[r2SCAN] La2Ni2Ag (space group P4/mbm): bulk modulus = 64 GPa
[r2SCAN] NbRh₇ (space group Fm-3m): bulk modulus = 275 GPa
[r2SCAN] Hf₃ZrO (space group Pm-3m): bulk modulus = 139 GPa
[r2SCAN] Yb₄As₂O (space group I4/mmm): bulk modulus = 70 GPa